Compound & Symmetry & System & Functional & Remark & Result \\
\hline
WPt2Co & No. 63 & - & v2-sregTM & - & electronic density of states near the Fermi level (within about 0.2 eV) 0.856 states/eV per atom; spin polarization near the Fermi level -40.69 %; largest atomic spin magnetic moment 0.760 μ_B \\
InB4N2P3 & No. 160 & - & GFN1-xTB (tight binding) & - & electronic density of states near the Fermi level (within about 0.2 eV) 0.113 states/eV per atom \\
VCo & No. 221 & uniaxially strained by +3% along [111], zero transverse strain & r2SCAN meta-GGA & - & electronic density of states near the Fermi level (within about 0.2 eV) 0.513 states/eV per atom; Fermi-surface average of vF 2.987 10⁵ m/s; spin polarization near the Fermi level 69.84 %; largest atomic spin magnetic moment 1.585 μ_B; orbital magnetic moment of the most magnetic element 0.043 μ_B; E_strained − E_unstrained 11.57 meV per atom \\
BaPdBN & No. 129 & - & DFT-LDA & - & electronic density of states near the Fermi level (within about 0.2 eV) 0.162 states/eV per atom \\
Zr3AlC & No. 221 & - & r2SCAN meta-GGA & - & electronic density of states near the Fermi level (within about 0.2 eV) 0.421 states/eV per atom \\
FePt2Ni & No. 123 & +6.75% shear, axes [110] and [001] & HSE06 hybrid DFT & doubtful: the cells may be in different spin or electronic states, so their differences needn't come from the stated change & electronic density of states near the Fermi level (within about 0.2 eV) 0.329 states/eV per atom; spin polarization near the Fermi level -33.55 %; largest atomic spin magnetic moment 3.711 μ_B \\
TaS2 & No. 42 & keeping the CrS2 lattice & r²SCAN+D3(BJ) & - & electronic density of states near the Fermi level (within about 0.2 eV) 0.770 states/eV per atom; Fermi-surface average of vF 2.804 10⁵ m/s \\
Cr6SnP & No. 200 & - & vdW-DF-cx & - & electronic density of states near the Fermi level (within about 0.2 eV) 0.919 states/eV per atom \\
ZrVSi & No. 189 & - & DFT (PBEsol) & - & electronic density of states near the Fermi level (within about 0.2 eV) 1.055 states/eV per atom; spin polarization near the Fermi level 30.99 %; largest atomic spin magnetic moment 0.290 μ_B \\
Mn2Fe2Pd3 & No. 44 & +2.25% shear, axes [100] and [010] & DFT (PBEsol) & doubtful & electronic density of states near the Fermi level (within about 0.2 eV) 0.951 states/eV per atom; spin polarization near the Fermi level 7.87 %; largest atomic spin magnetic moment 2.514 μ_B; E_strained − E_unstrained 2.270 meV per atom; shear stress τ 2.553 GPa \\
LaCuO3 & Pm-3m & - & DFT-LDA & - & electronic density of states near the Fermi level (within about 0.2 eV) 0.215 states/eV per atom \\
TaNbV2Cr2 & No. 44 & - & v2-sregTM & - & electronic density of states near the Fermi level (within about 0.2 eV) 0.479 states/eV per atom \\
Ni5CuSb2 & No. 166 & - & r2SCAN meta-GGA & - & electronic density of states near the Fermi level (within about 0.2 eV) 0.541 states/eV per atom \\
Hf4Co2Cu & No. 166 & uniaxial strain ∥ [0001]: +2.4% & DFT (PBEsol) & - & electronic density of states near the Fermi level (within about 0.2 eV) 0.990 states/eV per atom; E_strained − E_unstrained 2.390 meV per atom; uniaxial tensile stress (negative in compression) 1.921 GPa \\
BaRuAs & P4/nmm & - & LDA (VWN) & - & electronic density of states near the Fermi level (within about 0.2 eV) 0.762 states/eV per atom \\
Co4Ga3Ge & No. 146 & - & HSE06 hybrid DFT & - & electronic density of states near the Fermi level (within about 0.2 eV) 0.137 states/eV per atom; spin polarization near the Fermi level 78.14 %; largest atomic spin magnetic moment 1.497 μ_B \\
MnAuAg & No. 107 & - & DFT (PBEsol) & - & electronic density of states near the Fermi level (within about 0.2 eV) 0.320 states/eV per atom; Fermi-surface average of vF 7.555 10⁵ m/s; spin polarization near the Fermi level -7.63 %; C11 140.4 GPa; C12 140.9 GPa; C13 113.9 GPa \\
BC2V6 & No. 148 & (0001) in-plane biaxial strain of -1% & DFT-LDA & - & electronic density of states near the Fermi level (within about 0.2 eV) 0.806 states/eV per atom \\
Ti5Pb & No. 65 & (001) in-plane biaxial strain of +0.5% & r2SCAN meta-GGA & - & electronic density of states near the Fermi level (within about 0.2 eV) 1.108 states/eV per atom; E_strained − E_unstrained 0.095 meV per atom; average in-plane normal stress (+ tensile, − compressive) 0.579 GPa \\
Sc6TeSe & Amm2 & +1% biaxial strain in the (001) plane & r2SCAN meta-GGA & doubtful: the average over energy may be far from the value at the Fermi level itself, and can even change the other way & electronic density of states near the Fermi level (within about 0.2 eV) 1.097 states/eV per atom \\
NiCuAl4 & No. 156 & - & WC & - & electronic density of states near the Fermi level (within about 0.2 eV) 0.345 states/eV per atom \\
Ag8Ge & No. 139 & keeping the Pd8Ge lattice & DFT (PBEsol) & - & electronic density of states near the Fermi level (within about 0.2 eV) 0.238 states/eV per atom; G_VRH 52.91 GPa; E_Hill 147.8 GPa; C11 350.3 GPa; C12 150.1 GPa; C13 218.7 GPa \\
TiNbV2N4 & P4/mmm & -2% biaxial strain in the (110) plane & DFT (PBEsol) & - & electronic density of states near the Fermi level (within about 0.2 eV) 0.663 states/eV per atom; E_strained − E_unstrained 18.65 meV per atom; average in-plane normal stress (+ tensile, − compressive) -17.23 GPa \\
LaCu & No. 194 & - & optPBE-vdW & - & electronic density of states near the Fermi level (within about 0.2 eV) 1.283 states/eV per atom \\
Ta2FeZn & No. 123 & - & r2SCAN meta-GGA & - & electronic density of states near the Fermi level (within about 0.2 eV) 0.717 states/eV per atom; Fermi-surface average of vF 3.275 10⁵ m/s; G_VRH 81.92 GPa; E_Hill 215.4 GPa; C11 326.5 GPa; C12 136.1 GPa \\
BaPtGe2 & No. 166 & - & DFT (PBEsol) & - & electronic density of states near the Fermi level (within about 0.2 eV) 0.371 states/eV per atom; Fermi-surface average of vF 5.999 10⁵ m/s \\
Ta3In2 & No. 166 & at 2 GPa & DFT-LDA & - & electronic density of states near the Fermi level (within about 0.2 eV) 0.608 states/eV per atom \\
Ti3Si & No. 59 & - & vdW-DF2 & - & electronic density of states near the Fermi level (within about 0.2 eV) 0.877 states/eV per atom \\
CrIr4 & No. 87 & - & DFT-LDA & - & electronic density of states near the Fermi level (within about 0.2 eV) 0.938 states/eV per atom \\
Y4IrTe3 & No. 65 & - & r²SCAN+rVV10 & - & electronic density of states near the Fermi level (within about 0.2 eV) 0.661 states/eV per atom \\
Au4Ga3Bi3 & No. 156 & keeping the Au4Ga3Sb3 lattice & AM05 & - & electronic density of states near the Fermi level (within about 0.2 eV) 0.356 states/eV per atom \\
K2BaIrO5 & Immm & - & r2SCAN meta-GGA & - & electronic density of states near the Fermi level (within about 0.2 eV) 0.678 states/eV per atom \\